According to LAK on r2SCAN+rVV10 geometries, 2H-MoTe2 (P63/mmc) with Re on 3.12% of the Mo sites (4.1×10²⁰ cm⁻³) (bulk layered crystal, periodic array of neutral dopants, at the undoped r2SCAN+rVV10 lattice, site symmetry mm2, no spin-orbit coupling) (remark: not checked against measurements; another form is close in energy, and other methods may prefer it) has a v_doped/v_undoped (conduction band velocity, supercell folding corrected, at the filling level for one electron per dopant) of 0.98, a conduction-band unfolding weight at the nominal Fermi energy for one electron per impurity of 91 %, a site-projected CB weight on Re (at the filling level for 1 electron/dopant) of 3.2 % and a contribution of the replaced host atom to the conduction band before doping, at the Fermi level for one electron per dopant of 2.3 %.